First-principles data

compound  space group  system  theory  remark  vertical emission energy if radiative (electron capture at charge +2) [eV]  vertical photoionization energy (electron release from charge +1) [eV]
monoclinic hafnia  P2$_{1}$/c, #14  complex of a Si-for-Hf substitution and an O vacancy (SiHf–VO), at the O site with 3 Hf neighbors (average distance 2.08 Å), spin moment 0 μB in the +2 charge state and 1 μB in the +1 charge state  HSE  one charge is never the lowest (negative U); such energies were too low in their lab check  0.16  2.88